Task: estimate the HSE12+SOC result for Ta3Nb3CN2 (P3m1, #156).
Answer: cell volume per atom 13.5 Å^3/atom

Task: estimate the LDA result for BiSbAlS4Br (Cm, #8).
Answer: cell volume per atom 22.0 Å^3/atom

Q: What does TM give for Al4SnAs2Se (I-42m, #121)?
A: The cell volume per atom is 24.4 Å^3/atom.

Q: What does TM give for Ti2AgAl3 (Cmmm, #65) ((010) biaxial strain, ε = +0.75%)?
A: The cell volume per atom is 16.0 Å^3/atom.

Q: What does HSE06 give for NbPdGe (I4/mmm, #139)?
A: The cell volume per atom is 15.8 Å^3/atom.

Task: estimate the GFN1-xTB (tight binding) result for ordered AlP0.5As0.5 (R3m, #160) ((0001) biaxial strain, ε = +2.25%).
Answer: cell volume per atom 22.1 Å^3/atom

Task: estimate the r2SCAN+D3(BJ) result for AgAuN4Te2 (P-1, #2) (+1.5% [010] uniaxial strain) (remark: doubtful: the cell isn't fully relaxed).
Answer: cell volume per atom 26.3 Å^3/atom

Task: estimate the r2SCAN result for Nb2Ru (P-3m1).
Answer: cell volume per atom 16.4 Å^3/atom

Q: What does r2SCAN+SOC give for Ta6C3N (R3, #146)?
A: The cell volume per atom is 12.6 Å^3/atom.

Q: What does PBEsol give for B2 RuSi (-1.2% [111] uniaxial strain)?
A: The cell volume per atom is 12.3 Å^3/atom.

Task: estimate the AM05 result for ScAgGa (P-6m2, #187).
Answer: cell volume per atom 18.0 Å^3/atom

Task: estimate the HSE06 result for TaNb6Ag (Pm-3).
Answer: cell volume per atom 18.0 Å^3/atom